{"formula": "gaseous nitrous oxide (N2O)", "case": "O atom (bonded to N), isolated molecular species", "xc": "r2SCAN+rVV10", "bond length O-N [Å]": 1.18}
{"formula": "Ir(111), with a quarter layer of O in fcc hollows (2×2)", "case": "O atom (bonded to N) of intact adsorbed NO, coverage 0.98 per nm²", "xc": "r2SCAN+rVV10", "bond length O-N [Å]": 1.15, "height above the adsorbate-free surface's top heavy atom [Å]": 1.9}
{"formula": "Mo(110) slab with a p(2×1) array of O adatoms in threefold-coordinated hollows (½ monolayer)", "case": "O atom (bonded to N, and to Mo of the surface) of intact adsorbed NO, at a coverage of 0.89/nm²", "xc": "r2SCAN+rVV10", "remark": "a bond of the surface opens", "bond length O-N [Å]": 1.36, "bond length O-Mo (to the surface) [Å]": 2.02, "height above the adsorbate-free surface's top heavy atom [Å]": 0.8}
{"formula": "beta-Si3N4", "sg": "P63/m", "case": "interstitial O, charge 0, Cs symmetry", "xc": "r2SCAN", "bond length O-N (at the defect) [Å]": 1.513, "net spin moment [μB]": 0}
{"formula": "clean (-111)-oriented monoclinic HfO₂ surface", "case": "surface O atom (bonded to N of the adsorbate; 2.2 Å above the adsorbate-free surface's top heavy atom) beside reacted NF3 (split into NO (with O from the slab, with no bond to the surface) and 3 × F (on Hf)), at a coverage of 0.76/nm²", "xc": "r2SCAN+rVV10", "remark": "other products may be lower", "bond length O-N (to the adsorbate) [Å]": 1.10}